crystal; symmetry; case; method; remark; result; observed
Fr2MoAgCl6; No. 225; -; GGA-PBEsol; without LO-TO splitting; top optical phonon 302 cm-1; -
HgBe3S2Se2; No. 25; -; r²SCAN; -; lowest optical phonon at the zone centre (negative if imaginary) 28.80 cm⁻¹; -
Zr4Fe2Pd2Bi3Sb; C2; -; HSE; -; mean distance from the Pd site to its 8 nearest neighbours 2.766 Å; -
WCoAl5; No. 123; -; HISS; -; lowest optical phonon at the zone centre (negative if imaginary) 140.4 cm⁻¹; -
rutile GeO2; P42/mnm; -; GGA-PBEsol; -; computed band gap 1.57 eV; band gap = 4.68 eV (rutile)
monoclinic Y2O3; No. 12; +0.75% uniaxial strain along [100]; HSE; -; "longest distance from Y to its first shell of neighbours 2.731 Å; mean transverse strain -0.209 %"; -
LiNiO2; No. 14; -; GGA-PBEsol; -; "longitudinal speed of sound in a polycrystal 6.797 km/s; transverse speed of sound in a polycrystal 3.790 km/s; elastic Debye temperature 620.2 K"; -
ZnBiI; Cmcm; -; r2SCAN+D3(BJ)-ATM; -; computed smallest direct gap 0.200 eV; -
AlPOTeSe2; No. 1; -; GGA-PBEsol; -; volume 24.8 Å³/atom; -
Sc4PAs3; No. 65; +1.5% uniaxial strain along [010]; optB88-vdW; -; density of states within about 0.2 eV of the Fermi level 0.128 states/eV per atom; -
kesterite-type Cu2ZnGeS4; -; +3% biaxial strain in the (110) plane; MACE-MPA-0+D3(BJ) (machine-learned potential); -; "energy relative to the unstrained cell 14.46 meV/atom; mean in-plane stress, positive in tension 4.119 GPa"; -
Sr2TlTaO6; No. 225; -; GGA-PBEsol; -; "mean electronic relative permittivity 4.939; long-wavelength refractive index (mean over directions) 2.223; birefringence (extraordinary less ordinary index) 0.000"; -
AuBSe2; No. 122; -; r²SCAN; doubtful; hole mass (harmonic mean over directions) 0.557 m_e; -
Sn2TeSe4S2; No. 5; -; rVV10; without LO-TO splitting; top optical phonon 263 cm-1; -
MgZnS2; No. 115; -; DD-r2SCANH; -; computed smallest direct gap 4.511 eV; -
Ti2S; P63/mmc; -; GGA-PBEsol; -; "density of states within about 0.2 eV of the Fermi level 0.702 states/eV per atom; Drude plasma energy (mean over directions) 2.006 eV; Drude plasma energy (in the basal plane) 2.064 eV; Drude plasma energy (along c) 1.885 eV; resistivity times mean free path, ρλ (mean over directions) 24.86 10⁻¹⁶ Ω m²; resistivity times mean free path, ρλ (in the basal plane) 23.41 10⁻¹⁶ Ω m²"; -
CsLiI2; No. 129; +1.5% uniaxial strain along [001]; r²SCAN; -; "lattice constant a 5.615 Å; lattice constant c 10.81 Å; density 3.835 g/cm³; mean distance to the nearest neighbour 3.091 Å; shortest distance from Li to its first shell of neighbours 2.735 Å; longest distance from Li to its first shell of neighbours 2.962 Å"; -
RuAl7; No. 123; -; PET-OMat-S (machine-learned potential); -; volume 15.4 Å³/atom; -
Al2Se5; No. 12; -; r2SCAN+D3(BJ); -; volume 24.9 Å³/atom; -
BaSr2NiO4; No. 15; -; HSE; -; largest spin moment on one atom 1.510 μB; -
BaSrAuZn; R3m; -; vdW-DF-cx; -; energy of formation -0.44 eV/atom; -
Ga6Se5S; P3m1; +2.4% uniaxial strain along [1-100]; DFT-LDA; -; computed band gap 0.54 eV; -
TaMo5; No. 10; -2% uniaxial strain along [100]; CHGNet 0.3.0 (machine-learned potential); -; volume 16.2 Å³/atom; -
Ba2Zn3; No. 164; -; GGA-PBEsol; -; "density of states within about 0.2 eV of the Fermi level 0.853 states/eV per atom; shear modulus (Hill average) 11.31 GPa; Young's modulus (Hill average) 29.17 GPa; elastic constant C11 65.70 GPa; elastic constant C12 19.46 GPa; elastic constant C13 5.33 GPa"; -